Computed values

Ca2AlBiO6 (Fm-3m, cubic), pressurized to 6 GPa by SCAN -> average volume per atom 11.6 A^3/atom
TiW2NbSi4 (Pmm2, orthorhombic), +0.8% uniaxial strain parallel to [100] by PET-OMat-S (machine-learned potential) -> E_strained − E_unstrained 0.187 meV/atom, uniaxial stress σ (positive in tension) 0.497 GPa
GST124, isolated sheet, uniaxial strain εxx = +2%, x ∥ shortest lattice vector by DFT-PBE -> average nearest-neighbour interatomic distance 2.979 angstrom, thickness d from the bottommost to the topmost atom 11.06 angstrom, min. Ge–1NN distance 2.824 angstrom, longest Ge–neighbour distance in the first coordination sphere 2.853 angstrom, lateral strain ε_lat (in-plane) -0.502 %
WMo2AlN4 (Cm, monoclinic) by DFT-PBE -> min. Mo–1NN distance 1.997 angstrom, longest Mo–neighbour distance in the first coordination sphere 2.115 angstrom
O2-LCO by GW (G₀W₀@PBE) -> calculated energy band gap 2.09 eV
KMnP (P4/nmm, tetragonal), pressurized to 8 GPa by DFT-PBE (remark: not the ground state) -> mass per unit volume 3.957 g cm⁻³, average nearest-neighbour interatomic distance 2.520 angstrom, min. K–1NN distance 3.012 angstrom, longest K–neighbour distance in the first coordination sphere 3.383 angstrom, relative volume variation -31.67 %
Ru2RhNiAl4 (R-3m, rhombohedral) by DFT-PBEsol -> mean density of states in a window of roughly ±0.2 eV centred on EF 0.189 states/eV per atom
CoAgAl2 (P4/mmm), at 6 GPa by DFT-PBEsol -> average volume per atom 13.1 A^3/atom
γ′-Fe2Ni2N by MACE-MPA-0 (machine-learned potential) -> G_VRH 68.61 GPa, Hill Young's modulus EH 177.9 GPa, C11 232.2 GPa, C12 86.72 GPa, C13 101.7 GPa, C33 272.1 GPa
PbSrSn2O6 (I-42m) by revPBE -> calculated energy band gap 1.28 eV
CsNbWO6 (Imma, orthorhombic), (100) in-plane biaxial strain of +1.5% by DFT-PBE -> direction-averaged hole mass mh (harmonic mean) 1.702 mₑ, E_strained − E_unstrained 5.655 meV/atom, mean in-plane stress σ∥ (positive = tensile) 3.711 GPa
scandium tantalate (P-4m2, tetragonal) by LDA (VWN) -> calculated energy band gap 2.54 eV